Calculated properties

Cd6 S1 Se2 Te3 [Cm, No. 8] | r2SCAN | density 5.521 g/cm³ | mean distance to the nearest neighbour 2.669 Å | lattice constant a 16.50 Å | lattice constant b 4.463 Å | lattice constant c 10.58 Å | β of the conventional cell 105.6 °
calcium lead tin oxide (Ca2PbSnO6) [C2/m, No. 12] | PBE | density 6.038 g/cm³ | mean distance to the nearest neighbour 2.150 Å | lattice constant a 9.996 Å | lattice constant b 5.830 Å | lattice constant c 5.754 Å | β of the conventional cell 124.5 °